[DFT-PBEsol] PbSnSeTe [R3m], Bi substituting for Te, 1 in 7 (remark: doubtful: the cells may differ in a second way, such as a distortion that only some of them made, so their differences needn't come from the stated change): lattice constant c = 21.52 Å, change in volume per atom = -0.666 %
[DFT (r2SCAN)] rhombohedral elemental bismuth [R-3m, #166], antimony on a lattice site (Sb_Bi), doped with 6.25% antimony (remark: doubtful: differences from other cells or methods may come from unequal k-meshes, smearings or other settings): lattice constant c = 12.33 Å, change in volume per atom = -0.749 %
[DFT-PBEsol] GaAl [R-3m, #166] (remark: doubtful): lattice constant c = 13.92 Å, mean distance to the nearest neighbour = 2.856 Å
[PBE+D3(BJ)] NbMoSe4 [P-6m2, #187], substitutional arsenic impurity at the selenium site (As_Se) (next to 3 Nb), doped with 25% arsenic (remark: doubtful): lattice constant c = 12.26 Å